Calculated properties

1. Ti$_3$InN (C2/m): r²SCAN+SOC electronic density of states near the Fermi level (within about 0.4 eV) 0.636 states/eV per atom
2. Sr5Pd2Sn (Fmmm), Bi substituting for Sn, 1 in 4: SG4 electronic density of states near the Fermi level (within about 0.4 eV) 0.609 states/eV per atom
3. La$_6$Ge$_3$I$_5$ (P$\bar{1}$), neutral La-site vacancy (next to 4 Ge and 2 I), 28-atom simulation cell: HISS electronic density of states near the Fermi level (within about 0.4 eV) 0.223 states/eV per atom
4. RhNiSi$_4$ (C2/m): r2SCAN meta-GGA electronic density of states near the Fermi level (within about 0.4 eV) 0.199 states/eV per atom
5. Fe$_3$PtN (R$\bar{3}$m), P incorporated on the N sublattice, 1/7 substitution: OFR2 electronic density of states near the Fermi level (within about 0.4 eV) 0.787 states/eV per atom, DOS spin polarization near E$_F$ -63.32 %, net spin magnetisation per cell 57.56 Bohr magnetons, maximum local spin moment 2.661 Bohr magnetons
6. WSiGe (Amm2): DFT-LDA electronic density of states near the Fermi level (within about 0.4 eV) 0.380 states/eV per atom
7. Nb$_5$Ir$_7$ (Pmm2): DFT (PBEsol) electronic density of states near the Fermi level (within about 0.4 eV) 0.793 states/eV per atom
8. Zr$_6$Bi$_2$SbO$_6$ (Fmmm): DFT (PBEsol) (remark: doubtful: it relaxed to a cell whose proportions differ from the given one's by over 8%) electronic density of states near the Fermi level (within about 0.4 eV) 0.322 states/eV per atom, energy of mixing ΔE$_{mix}$ (reference states: Zr$_2$BiO$_2$ and Zr$_2$SbO$_2$, both in space group I4/mmm) 1.269 meV per atom